DFT results

Formula  Space group  Case  Functional  E_vac − E_CBM [eV]
InAlSb2  P3m1  (11-20) surface, 4.5 Å film  HSE06@PBE  3.48